Task: estimate the PBEsol ΔSCF on r²SCAN+rVV10 geometries result for a C atom (bonded to 3 H and C; 4.5 Å above the adsorbate-free surface's top heavy atom) of intact adsorbed acetylacetone (enol) on (2×2)-O/Ru(0001) (0.25 ML, hcp hollow) (coverage 0.99 per nm²) (remark: not checked against measurements; the hole is probably overscreened in this small cell; a charge-transfer final state, so the main line may lie higher).
Answer: core-level C 1s binding-energy shift (relative to C bonded to 3 H and C in gaseous Hacac, 1.49 Å from its heavy neighbour, after adding the adsorbate-free surface's work function) -0.01 eV

Q: What does HSE06 ΔSCF on r²SCAN+rVV10 geometries give for a C atom (in C4H12NSi; bonded to 3 H and N; one of 2 alike) of the adsorbed product of the step O-H* + SiMe2(NMe2)2 → O-SiMe2(NMe2)* + HNMe2 on amorphous SiO2 with 4.1 OH per nm² (coverage 0.69 per nm²) (remark: not checked against measurements; one small patch, and a learned potential made the glass; the surface is metastable, as it has a lower form; the product may have lower forms)?
A: The C 1s core-level binding energy minus that of C bonded to 3 H and one N in SiMe2(NMe2)2(g) is 0.26 eV.

Q: What does r²SCAN ΔSCF on r²SCAN+rVV10 geometries give for a C atom (bonded to H, C and N; 1.1 Å below the adsorbate-free surface's top heavy atom) of intact adsorbed imidazole on amorphous HfO2 with 6.7 OH per nm² (coverage 0.84 per nm²) (remark: not checked against measurements; one small patch, and a learned potential made the glass)?
A: The core-level C 1s binding-energy shift (relative to C bonded to H, C and N in gaseous imidazole, 1.37 and 1.37 Å from its heavy neighbours) is -0.69 eV, the initial-state part of the C 1s shift (relative to C bonded to H, C and N in gaseous imidazole, 1.37 and 1.37 Å from its heavy neighbours) is 0.68 eV and the final-state (screening) part of the C 1s shift (relative to C bonded to H, C and N in gaseous imidazole, 1.37 and 1.37 Å from its heavy neighbours) is -1.37 eV.

Task: estimate the PBEsol ΔSCF on r²SCAN+rVV10 geometries result for a C atom (bonded to 3 H and C; one of 3 alike) of intact adsorbed tBuCOOH on p(2×1)-O/Mo(110) (0.5 ML, threefold hollow) (coverage 0.89 per nm²) (remark: not checked against measurements; the hole is probably overscreened in this small cell; a charge-transfer final state, so the main line may lie higher).
Answer: core-level C 1s binding-energy shift (relative to C bonded to 3 H and C in gaseous tBuCOOH, after adding the adsorbate-free surface's work function) -0.02 eV

Task: estimate the r²SCAN ΔSCF on r²SCAN+rVV10 geometries result for a C atom (bonded to O and Ru; one of 2 alike) of intact adsorbed RuCpEt(CO)2 on amorphous Al2O3 with 7.2 OH per nm² (coverage 0.90 per nm²) (remark: not checked against measurements; one small patch, and a learned potential made the glass; the surface is metastable, as it has a lower form).
Answer: core-level C 1s binding-energy shift (relative to C bonded to O and Ru in gaseous RuCpEt(CO)2) -0.07 eV, initial-state part of the C 1s shift (relative to C bonded to O and Ru in gaseous RuCpEt(CO)2) 0.66 eV and final-state (screening) part of the C 1s shift (relative to C bonded to O and Ru in gaseous RuCpEt(CO)2) -0.73 eV